Calculated properties

Within HSE06 with spin-orbit coupling where it matters, over all directions, Al$_{4}$BaO$_{7}$ (#31) is found to have an electron effective mass of 0.42 electron masses.